Simulation summary

compound	space group	method	remark	result
TiAl3-type TaNi<sub>3</sub>	-	HSE06	-	density of states within about 0.2 eV of the Fermi energy 0.260 states/eV per atom; avg. Fermi velocity v<sub>F</sub> 6.354 10⁵ m/s
As3 Ga2 In4 P3	P3m1	PET-OMat-S (machine-learned potential)	without LO-TO splitting	maximum zone-center phonon frequency (no LO-TO splitting) 339 cm^-1
Ca1 O1 Te1 Zn1	P6<sub>3</sub>mc	PBEsol+U	-	hole effective mass (harmonic mean over directions) 0.311 mₑ
Al1 As1 B1 Ga2 Sb3	Pm	r2SCAN	-	highest phonon frequency at q = 0 for the cell used in the calculation 543.8 cm^-1; alloy formation enthalpy from the Pm parent compounds AlB<sub>3</sub>Sb<sub>3</sub>As and AlGa<sub>3</sub>Sb<sub>3</sub>As 31.26 meV atom⁻¹